When monoclinic CsAuCl3 in P21, no. 4 (NSP calculation) is calculated with r2SCAN+rVV10, the density is 4.48 g/cm³ and the cohesive energy is 2.96 eV/atom.

When KNaSe in Pnma is calculated with hybrid DFT (HSE06), the magnetic moment is 0.00 μB/atom.

We ran r2SCAN+rVV10 on monoclinic AgHgBr3 in Cc, no. 9 and found that its density is 6.10 g/cm³, its energy above competing phases is 44 meV/atom and its cohesive energy is 2.13 eV/atom.

When K2HgBr4 in Fd-3m is calculated with r2SCAN+rVV10, the shear modulus is 3.5 GPa and the Young's modulus is 9.8 GPa.